Compound & System & Method & Remark & Result \\
\hline
α-quartz SiO2(0001) with 9.7 geminal silanols per nm² & ordered monolayer of the aminosilane C12H29NSi (O-H* + R-SiMe2(NMe2) → O-SiMe2R* + HNMe2, R = octyl), 3.25 molecules per nm², 2 per cell & BEEF-vdW on rev-vdW-DF2 geometries & this kind of calculation missed its lab check; such changes were mostly too negative & work function change upon coating (vacuum level shift, no band bending) -1.40 eV \\
clean (111) facet of Cu2O & ordered monolayer of the carboxylic acid C19H38O2 (R-COOH → RCOO* + H*, R = octadecyl, H* on a surface anion), 4.84 molecules per nm², 3 per cell & BEEF-vdW on rev-vdW-DF2 geometries & this kind of calculation missed its lab check; such changes were mostly too negative; a non-stoichiometric surface may be more stable; not every molecule is bonded to the surface; protons moved, so the layer isn't quite the equation's product; includes a rearrangement of the surface & work function change upon coating (vacuum level shift, no band bending) -1.43 eV \\
unmodified cobalt (0001) & ordered monolayer of the thiol C2H6S (R-SH → RS* + ½ H2, R = ethyl), 4.76 molecules per nm², 1 per cell & BEEF-vdW on rev-vdW-DF2 geometries & this kind of calculation missed its lab check; such changes were mostly too negative & ΔWF upon coating -1.79 eV \\
bare monoclinic ZrO2(-111) & ordered monolayer of the phosphonic acid C2H7O3P (R-PO(OH)2 → RPO3H* + H*, R = ethyl, H* on a surface anion), 2.25 molecules per nm², 1 per cell & r²SCAN+rVV10 on rev-vdW-DF2 geometries & this kind of calculation missed its lab check; such changes were mostly too negative; protons moved, so the layer isn't quite the equation's product & work function change upon coating (vacuum level shift, no band bending) -1.13 eV \\